Computed values

r²SCAN+U run on Tc3AlCu3YO12 (R-3) finished: volume = 10.2 Å³ per atom
G0W0 with spin-orbit coupling run on 2H-tungsten diselenide finished: calculated band gap = 1.39 eV; vs expt.: band gap 1.2 eV (2H, bulk, indirect)
r²SCAN+U+rVV10 run on SnCoY2O6 (P31m) (remark: the magnetic order is undecided) finished: largest atomic moment = 2.51 μB, magnetisation = 0.09 T, size of the spin polarisation at Fermi level = 20 %, lead of parallel spins over the best other order = -29 meV per magnetic atom
r²SCAN+rVV10 run on AuCAs (Pm) finished: formation energy = 0.03 eV per atom